{"compound": "rhombohedral Si₅C₃", "space_group": "R3m", "system": "uniaxial strain ε = -2% along [0001]", "method": "PBEsol", "theoretical band gap [eV]": 0.00}
{"compound": "RbRhTe2", "space_group": "R-3m", "method": "PBEsol", "lowest optical phonon at the zone centre (negative if imaginary) [cm⁻¹]": 63.09}
{"compound": "orthorhombic Al₂SiO₅", "space_group": "Cmcm", "method": "r²SCAN", "static dielectric constant": 11.3, "experiment": "Al2SiO5 (sillimanite, Pnma): static permittivity = 9.3"}
{"compound": "monoclinic MgV₂I₆", "space_group": "C2/m", "method": "r²SCAN", "remark": "doubtful: it includes the strain energy of another functional's geometry", "formation energy [eV/atom]": -1.14}
{"compound": "InAlS2", "space_group": "I212121", "method": "PET-OMAD-S (machine-learned potential)", "remark": "without LO-TO splitting", "highest zone-center phonon [cm-1]": 474}
{"compound": "monoclinic ordered LuHf₀.₅Zr₀.₅NO₂", "space_group": "C2", "method": "r²SCAN", "mean distance from the Lu site to its 5 nearest neighbours [Å]": 2.272}
{"compound": "orthorhombic Co₃Ga₂Ge", "space_group": "Cmmm", "system": "sheared by +3.6% between the [100] and [001] axes", "method": "PBEsol", "lowest optical phonon at the zone centre (negative if imaginary) [cm⁻¹]": 97.60}
{"compound": "CaLaIrCu", "space_group": "Amm2", "method": "MACE-MPA-0 (machine-learned potential)", "bulk modulus [GPa]": 57}
{"compound": "PbGe9", "space_group": "I-4m2", "method": "vdW-DF-cx", "theoretical band gap [eV]": 0.00}
{"compound": "tetragonal ordered KMg₀.₅Zn₀.₅As", "space_group": "P4̄m2", "method": "PBEsol", "theoretical smallest direct gap [eV]": 0.610}
{"compound": "BaLaPd2P2", "space_group": "P-3m1", "method": "r²SCAN", "lattice constant a [Å]": 4.246, "lattice constant c [Å]": 8.750, "density [g/cm³]": 6.697, "mean distance to the nearest neighbour [Å]": 2.724}
{"compound": "thortveitite-type scandium disilicate", "method": "HSE06", "theoretical smallest direct gap [eV]": 6.580}
{"compound": "rhombohedral AuAg", "space_group": "R3̄m", "method": "PET-OMAD-S (machine-learned potential)", "shear modulus (Hill average) [GPa]": 35.05, "Young's modulus (Hill average) [GPa]": 96.93, "Poisson's ratio (Hill average)": 0.383, "longitudinal speed of sound in a polycrystal [km/s]": 3.495, "transverse speed of sound in a polycrystal [km/s]": 1.523, "elastic Debye temperature [K]": 200.1}
{"compound": "orthorhombic Pd₃Sn", "space_group": "Pmmn", "method": "rev-vdW-DF2", "remark": "doubtful: it includes the strain energy of another functional's geometry", "formation energy [eV/atom]": -0.47}
{"compound": "monoclinic La₄N₂S₃", "space_group": "C2/c", "system": "uniaxial strain ε = -3% along [010]", "method": "DD-PBE0", "theoretical smallest direct gap [eV]": 2.847}
{"compound": "hexagonal TaNbInC", "space_group": "P6̄m2", "method": "r²SCAN", "formation energy [eV/atom]": -0.52}